DFT results

## amorphous Ge12Sb11Se51.6S25.4
HSE06 results
remark: a learned potential made the glass
theoretical bandgap energy with band tails omitted: 2.446 eV

## amorphous Sb0.23Se0.77
HSE06 results
remark: a learned potential made the glass; the network and its density may be an artifact of the potential
theoretical bandgap energy with band tails omitted: 1.946 eV

## amorphous Sb22Se78
HSE06 results
remark: a learned potential made the glass; the network and its density may be an artifact of the potential
theoretical bandgap energy with band tails omitted: 1.984 eV

## amorphous Si0.11Sb0.18S0.71
HSE06 results
remark: a learned potential made the glass; the network and its density may be an artifact of the potential
theoretical bandgap energy with band tails omitted: 2.931 eV

## amorphous Sb0.17Se0.83
HSE06 results
remark: a learned potential made the glass; the network and its density may be an artifact of the potential
theoretical bandgap energy with band tails omitted: 2.098 eV

## amorphous Si0.16Sb0.08Se0.76
HSE06 results
remark: a learned potential made the glass; the network and its density may be an artifact of the potential
theoretical bandgap energy with band tails omitted: 2.372 eV

## amorphous Ge0.1Sb0.22Se0.68
r2SCAN+D3 results
remark: a learned potential made the glass
theoretical bandgap energy with band tails omitted: 1.670 eV